| Compound | Symmetry | Functional | Result |
|---|---|---|---|
| Lu2Cu2In | No. 127 | r²SCAN | In 5s PDOS per atom integrated over occupied states 1.1; indium 5s band centre (filled states only, Fermi level at zero) -5.92 eV; In 5p PDOS per atom integrated over occupied states 2.5; indium 5p band centre (filled states only, Fermi level at zero) -2.40 eV |
| RbErZnTe3 | No. 63 | r2SCAN+rVV10 | Rb 4p PDOS per atom integrated over occupied states 6.0; Rb 4p-band center vs. VBM (occupied states) -11.26 eV; Er 5d PDOS per atom integrated over occupied states 1.9; Zn 3d PDOS per atom integrated over occupied states 10; Zn 3d-band center vs. VBM (occupied states) -7.02 eV; Te 5s PDOS per atom integrated over occupied states 1.8 |
| ZrPd6Pt2 | No. 136 | r²SCAN | Zr 4d PDOS per atom integrated over occupied states 2.7; zirconium 4d band centre (filled states only, Fermi level at zero) -3.25 eV; Pd 4d PDOS per atom integrated over occupied states 9.3; palladium 4d band centre (filled states only, Fermi level at zero) -2.71 eV; Pt 5d PDOS per atom integrated over occupied states 9.0; platinum 5d band centre (filled states only, Fermi level at zero) -3.02 eV |
| Cs2TeI2Br4 | No. 139 | r2SCAN+rVV10 | Cs 5p PDOS per atom integrated over occupied states 6.0; Cs 5p-band center vs. VBM (occupied states) -7.38 eV; Te 5s PDOS per atom integrated over occupied states 2.0; Te 5s-band center vs. VBM (occupied states) -11.20 eV; Te 5p PDOS per atom integrated over occupied states 3.0; I 5p PDOS per atom integrated over occupied states 5.4 |
| LaMnFeO5 | No. 55 | r2SCAN+U | La 5d PDOS per atom integrated over occupied states 1.1; La 5d-band center vs. VBM (occupied states) -3.38 eV; La 4f PDOS per atom integrated over occupied states 0.2; La 4f-band center vs. VBM (occupied states) -2.43 eV; Mn 3d PDOS per atom integrated over occupied states 4.8; Mn 3d-band center vs. VBM (occupied states) -4.51 eV |
| EuGeS3 | P-1 | r2SCAN+rVV10 | S 3p PDOS per atom integrated over occupied states 4.6; S 3p-band center vs. VBM (occupied states) -4.24 eV |
| LaCuW2O8 | No. 2 | r²SCAN | La 5d PDOS per atom integrated over occupied states 1.0; La 5d-band center vs. VBM (occupied states) -5.11 eV; La 4f PDOS per atom integrated over occupied states 0.2; La 4f-band center vs. VBM (occupied states) -3.96 eV; Cu 3d PDOS per atom integrated over occupied states 9.6; Cu 3d-band center vs. VBM (occupied states) -0.74 eV |
| ZnInAlS4 | No. 82 | r²SCAN | Zn 3d PDOS per atom integrated over occupied states 10; Zn 3d-band center vs. VBM (occupied states) -5.86 eV; In 5s PDOS per atom integrated over occupied states 0.9; In 5s-band center vs. VBM (occupied states) -5.97 eV; In 5p PDOS per atom integrated over occupied states 1.5; Al 3p PDOS per atom integrated over occupied states 1.6 |
| FeCoSb6 | No. 12 | r²SCAN | Fe 3d PDOS per atom integrated over occupied states 7.0; iron 3d band centre (filled states only, Fermi level at zero) -1.82 eV; Co 3d PDOS per atom integrated over occupied states 8.0; cobalt 3d band centre (filled states only, Fermi level at zero) -1.62 eV; Sb 5s PDOS per atom integrated over occupied states 1.7; antimony 5s band centre (filled states only, Fermi level at zero) -9.20 eV |
| PaTi6Sn4 | No. 166 | r²SCAN | Sn 5s PDOS per atom integrated over occupied states 1.3; tin 5s band centre (filled states only, Fermi level at zero) -7.87 eV; Sn 5p PDOS per atom integrated over occupied states 3.0; tin 5p band centre (filled states only, Fermi level at zero) -2.75 eV |
| Ti12Ga3Ge | Pmmm | r²SCAN | Ge 4s PDOS per atom integrated over occupied states 1.4; germanium 4s band centre (filled states only, Fermi level at zero) -9.40 eV; Ge 4p PDOS per atom integrated over occupied states 3.4; germanium 4p band centre (filled states only, Fermi level at zero) -3.33 eV |
| Rb3TlMn2Br9 | No. 164 | r2SCAN+U+rVV10 | Rb 4p PDOS per atom integrated over occupied states 6.0; rubidium 4p band centre (filled states only, Fermi level at zero) -10.35 eV; Tl 6s PDOS per atom integrated over occupied states 1.6; thallium 6s band centre (filled states only, Fermi level at zero) -4.49 eV; Tl 6p PDOS per atom integrated over occupied states 1.2; Mn 3d PDOS per atom integrated over occupied states 5.2 |